{"formula": "SrCoPdGa", "sg": "#11", "case": "superlattice with a 2 + 2 repeat", "xc": "DFT-PBEsol", "V/N [Å³ per atom]": 20.3}
{"formula": "In2Al2N3P", "sg": "#160", "xc": "DFT-PBEsol", "V/N [Å³ per atom]": 14.7}
{"formula": "ZrPtSSe3", "sg": "#8", "xc": "r2SCAN+D3(BJ)", "V/N [Å³ per atom]": 22.6}
{"formula": "tungsten digermanide", "sg": "#139", "xc": "DFT-PBEsol", "V/N [Å³ per atom]": 14.9}